DFT results

When Tm2CdO2Cl4 [P-4m2] is calculated with r2SCAN+D4, the crystallographic density Dx is 5.51 g/cm^3 and the ΔE vs. competing phases is 81 meV atom⁻¹. We ran r2SCAN+rVV10 on Zn2GaAl [R-3m] and found that its volume per atom is 15.4 Å³ per atom. We ran r2SCAN on the (100) surface plane of Ru7IrO16 [No. 71] and found that its work function is 5.66 eV. We ran r2SCAN+rVV10 on ZnInGeN3 [No. 20] and found that its formation enthalpy is -0.27 eV atom⁻¹. We ran r2SCAN on Ti2GaN [No. 194] (spin-orbit: if heavy) and found that its r2SCAN square-wire resistivity ρ (w = 8 nm, T = 300 K, any SOC correction included) is 33.6 μΩ·cm. When Ba3Nb5O14N [No. 7] is calculated with r2SCANh, the formation enthalpy is -3.00 eV atom⁻¹. We ran r2SCAN+rVV10 on Hg2Si3S8 [No. 81] and found that its crystallographic density Dx is 4.16 g/cm^3, its ΔE vs. competing phases is 30 meV atom⁻¹ and its cohesive energy is 3.69 eV atom⁻¹. We ran r2SCAN on the (01-12) surface plane of Ti5CS4 [No. 166] and found that its γ_surf is 1.60 J/m^2. When LuCuO2 [No. 166] is calculated with r2SCAN, the crystallographic density Dx is 7.76 g/cm^3, the ΔE vs. competing phases is 31 meV atom⁻¹ and the cohesive energy is 6.05 eV atom⁻¹. When Sr3RuO5 [No. 123] is calculated with r2SCAN, the calculated electronic band gap is 0.00 eV. When OsS2 [No. 58] is calculated with r2SCAN, the bulk modulus is 182 GPa. When the (010) surface plane of gamma-SeO2 [No. 26] is calculated with r2SCAN+rVV10, the γ_surf is 0.58 J/m^2. We ran HSE06 on Cs3VO4 [No. 62] and found that its volume per atom is 23.9 Å³ per atom. When BiB3O6 [P21] is calculated with r2SCAN with spin-orbit coupling, the VB-edge spin splitting Δv from r2SCAN is 30 meV, the r2SCAN spin splitting at the conduction band minimum is 407 meV and the valley splitting energy at the top of the valence band with the r2SCAN meta-GGA is 0.000 meV. We ran r2SCAN+rVV10 on the (100) surface plane of Tl2PdAs2Se5 [No. 15] and found that its γ_surf is 0.21 J/m^2. When Nb2O5 [C2] is calculated with HSE06, the calculated direct gap Eg^dir is 3.90 eV and the calculated fundamental gap including spin–orbit effects is 3.28 eV. In the lab, Nb2O5 (orthorhombic, Pbam) shows a band gap of 3.5 eV. In the lab, Nb2O5 (phase not stated) shows a band gap of 3.4 eV (n-type).